Within r²SCAN+rVV10, a slab model of the orthorhombic Pca21 Hf₀.₅Zr₀.₅O₂ (001) surface (free-standing, 8 cation layers) (c-axis polarization, plane-by-plane Hf/Zr alternation, 1 extra F⁻ on the + surface and as many F in place of O on the − surface per 26 Å² cell) (remark: not checked against measurements) is found to have a change from the bulk in the spacing between cation layers 1 and 2 (counted from the polarization's positive face) of -5.4 %, a change from the bulk in the spacing between cation layers 2 and 3 (counted from the polarization's positive face) of -0.8 %, a change from the bulk in the spacing between cation layers 3 and 4 (counted from the polarization's positive face) of -0.5 %, a change from the bulk in the spacing between cation layers 4 and 5 (counted from the polarization's positive face) of -0.1 %, a change from the bulk in the spacing between cation layers 5 and 6 (counted from the polarization's positive face) of -0.2 % and a change from the bulk in the spacing between cation layers 6 and 7 (counted from the polarization's positive face) of 0.5 %.

Within ωB97X-D3(BJ), gaseous Ta(OEt)5⁺ (doublet, cation of: pentaethoxotantalum) is found to have a Hirshfeld charge on the Ta atom of 0.90 e, a least positive Hirshfeld charge on one ethoxo ligand of -0.06 e, a most positive Hirshfeld charge on one ethoxo ligand of 0.26 e, a Hirshfeld spin population on the Ta atom of 0.01, a lowest Hirshfeld spin population on one ethoxo ligand of 0.00 and a highest Hirshfeld spin population on one ethoxo ligand of 0.95.

Within r²SCAN-D4/SMD//B3LYP-D4, H₂O₂-mediated cleavage of the Ge–N bond in aqueous solution (O–O bond preserved, oxidised germanium nitride surface modelled as a Ge(OH)₃-NHGe(OH)₃ cluster) (3 added explicit waters, c(etchant) = 1 mol/L, along the associative path) (remark: this method missed its lab check; in ωB97M-V/SMD it lies below a neighboring minimum, so is no barrier from that side) is found to have a Gibbs energy of the first transition state relative to the separated reactants (Ge-O forms and H transfer, 25 °C) of 25.4 kJ/mol.

Sc/Nb co-doped tetragonal ZrO₂ (P42/nmc) with 12.5% Sc and 12.5% Nb on the cation sites (no applied stress, one SQS realization with cell contents Zr₂₄Sc₄Nb₄O₆₄) was studied in PBEsol (remark: not checked against measurements), where its shortest edge of the pseudocubic cell equals 5.049 Å, its middle edge of the pseudocubic cell equals 5.062 Å and its longest edge of the pseudocubic cell equals 5.166 Å.

Ni substituting for Co at the Σ11 (113)[1-10] symmetric tilt grain boundary in fluorite CoSi2 (2.13 solute atoms per nm²) was studied in r2SCAN (remark: the solute's site lies off the boundary plane), where its shortest Ni-Si distance equals 2.32 Å, its shortest Ni-Co distance equals 2.53 Å and its expansion normal to the boundary, relative to the clean one equals 0.01 Å.

polar orthorhombic (Pca21) Hf0.5Zr0.5O2 with Mn on 6.25% of the cation sites and compensating vacancies on 3.12% of the O sites (stress-free, one quasi-random Hf15Zr15Mn2O62 cell, lowest unconstrained path found for polarization reversal in 32 formula units) was studied in LDA (remark: not checked against measurements), where its switching barrier equals 33.3 meV per formula unit.

CH₄ on α-cristobalite SiO₂(101) with 4.9 Si-CH₃/nm² (intact molecule, surface coverage 0.61 nm^-2) was studied in rev-vdW-DF2//r²SCAN+rVV10 (remark: not checked against measurements), where its adsorption energy (negative if bound) equals -0.12 eV.

the gas-phase reaction SiCl4 + H2O → SiCl3(OH) + HCl was studied in PBE0-D3(BJ), where its magnitude of the transition state's imaginary frequency equals 385 cm-1, its O-H distance in the transition state (breaking bond) equals 1.094 Å, its Si-Cl distance in the transition state (breaking bond) equals 2.554 Å, its Cl-H distance in the transition state (forming bond) equals 1.675 Å and its Si-O distance in the transition state (forming bond) equals 1.758 Å.

The reaction Si-N + H2 → Si-H + H-N of one molecule with one Si-N bond in a-SiOCN containing 11 at.% H (Si₄₀O₄₀N₁₈C₁₀H₁₄ cell) (at a representative 1.73 Å Si–N bond, attacked Si coordinated by 2 O, 1 N and 1 C, leaving N by 3 Si at 116° and 118° to the bond) was studied in rev-vdW-DF2 on r²SCAN+rVV10 geometries (remark: the same calculation in r2SCAN+rVV10 missed its lab check on reaction energies; the glass is a bond-switching model; the attacked bond doesn't fully break), where its reaction energy (from the free gas and the empty glass, negative if favourable) equals 1.69 eV.

the separation of gas-phase Ru(OAc) into neutral Ru and OAc fragments was studied in ωB97M-V//ωB97X-D3(BJ) (remark: not checked against measurements; an atom's spin-orbit lowering may be too small), where its bond dissociation energy at 0 K equals 3.92 eV.

hydrogen interstitial close to the amorphous HfO₂/amorphous In₂O₃ interface (1.7 Å from interface 2 in a-In₂O₃, bonded to 1 O for q = +1 and to 2 In for q = -1) was studied in r2SCAN (remark: one site in one model; one charge is only metastable; the same calculation in HSE06 missed its lab check), where its transition level above valence band of amorphous In2O3 (+1/-1) equals 3.06 eV.

polar orthorhombic (Pca21) Hf0.5Zr0.5O2 with Ge on 9.38% of the cation sites (stress-free, one quasi-random Zr15Hf14Ge3O64 cell, single domain, axis 1 the long one and 3 along the polarization as counted from fluorite) was studied in HSE06 (remark: not checked against measurements; the polar phase is strongly distorted), where its piezoelectric constant d33,f of a clamped film (along c) equals -8.35 pm/V.

A C atom (bonded to 2 H and 2 C; one of 2 alike) of intact adsorbed (benzene)(1,3-cyclohexadiene)ruthenium on Ru(0001) with a quarter monolayer of atomic oxygen adsorbed at hcp hollows in a (2×2) arrangement (adsorbed at an areal density of 0.99/nm²) was studied in r²SCAN ΔSCF on r²SCAN+rVV10 geometries (remark: its lab check passed, but had no case like this; the hole is probably overscreened in this small cell), where its core-level C 1s binding energy (from the Fermi level, calibrated to one measured line) equals 284.30 eV.

the gas-phase dissociative ionization e⁻ + MnCpF → MnCp + F⁺ + 2 e⁻ was studied in r²SCAN-D4//ωB97X-D3(BJ) (remark: not checked against measurements), where its thermochemical threshold energy at 0 K equals 22.91 eV.

Within HSE06 on r²SCAN geometries, an O atom (bonded to 1 In and 2 Ga at 1.83 to 2.30 Å) in amorphous InGaZnO4 (cooled at 270 K/ps) (defect-free, quenched sample 2) (remark: such values missed their lab check; a learned potential made the glass) is found to have a quadrupole coupling C_Q of ¹⁷O of 6.09 MHz.

Within rev-vdW-DF2//r²SCAN+rVV10, the removal of one surface atom as Ru(g) on initially clean RuAl(110) after adsorption of 8.0 S atoms per nm² (periodic surface cell, 1.00 nm² in area) (remark: not checked against measurements; an upper bound; r2SCAN+rVV10's magnetism here may be an artefact) is found to have a removal energy (at the easiest site found, with any ligands taken from the surface) of 8.64 eV.

Within r2SCAN, interstitial B in monoclinic HfO2 (P21/c) (charge +3) is found to have a Bader charge of O (one atom 3.1 Å from the defect's centre) of -1.33 e, a Bader charge of Hf (one atom 3.4 Å from the defect's centre) of 2.65 e, a Bader charge of O (one atom 3.4 Å from the defect's centre, the lower in value of 2 sorts there) of -1.35 e, a Bader charge of O (one atom 3.4 Å from the defect's centre, the higher in value of 2 sorts there) of -1.28 e, a Bader charge of O (one atom 3.5 Å from the defect's centre) of -1.34 e and a Bader charge of Hf (mean over 2 atoms 3.5 Å from the defect's centre) of 2.67 e.

the reaction MoF6* + Si* → MoF5* + SiF* on Si-terminated hexagonal MoSi2(10-11) was studied in harmonic transition-state theory on RPBE//rev-vdW-DF2 (remark: the surface itself rearranges; a lower path, on which other bonds change too, may exist; only an estimate, as no saddle converged; further bonds break past the saddle), where its log10 of the forward rate constant in s⁻¹ (200 °C, per site at unit coverages) equals 0.6, its log10 of the forward rate constant in s⁻¹ (300 °C, per site at unit coverages) equals 2.8, its log10 of the forward rate constant in s⁻¹ (400 °C, per site at unit coverages) equals 4.3 and its log10 of the backward rate constant in s⁻¹ (300 °C, per site at unit coverages) equals -1.2.

gaseous (SiF3)2O⁻ (doublet, anion of: hexafluorodisiloxane) was studied in ωB97X-D3(BJ) (remark: the ion is at best metastable), where its highest Hirshfeld spin population on one F atom equals 0.11, its lowest Hirshfeld spin population on one Si atom equals 0.07, its highest Hirshfeld spin population on one Si atom equals 0.61 and its Hirshfeld spin population on the O atom equals 0.14.

Within r²SCAN+rVV10, SrTiO₃ (perovskite, 4 f.u. cell, 1 Hf in place of Ti) (film orientation: (110), biaxial strain: -2%, SG: P1, axes: pseudocubic, a ≤ b) (remark: not checked against measurements; for one orientation of the dopants; the cell is polar, so this may be a frozen ferroelectric's response; omits the quantum motion that keeps real SrTiO3 non-polar; includes local shifts around the defects) is found to have an ionic polarization from formal charges of 8.2 μC/cm².

Within ωB97M-V/C-PCM//B3LYP-D4, oxidation by aqueous H₂O₂ of the Si–H bond in SiGe modeled as a SiH₂(GeH₃)–H cluster (stepwise oxidation mechanism, 3 additional explicit waters, etchant concentration 1 mol/L) (remark: this method missed its lab check; the change with temperature is unreliable) is found to have a log10 of the Eyring rate per bond in s⁻¹ (80 °C, 1 mol/L of etchant) of -9.0.

the (31-44) twin boundary in Mg-type Zr was studied in PBEsol (remark: not checked against measurements; a lower structure may exist; the work of separation may be too high; may not be converged; may depend on the cell's size; the boundary is a wide layer), where its work of separation equals 3.07 J/m².

gaseous NiO(OH) (name: hydroxooxonickel) was studied in B2GP-PLYP-D3(BJ)//ωB97X-D3(BJ) (remark: the doublet is spin-contaminated, so the true gap may differ much), where its electronic energy of the doublet relative to the quartet equals 0.15 eV.

The Ca_Al defect in cubic Al₂Ca (Fd-3m, no. 227) was studied in r2SCAN, where its relaxation volume (192-site supercell) equals 24.0 Å³, its distance from the defect atom to the nearest Al atom equals 2.95 Å and its Bader charge of the Ca defect atom equals 1.06 e.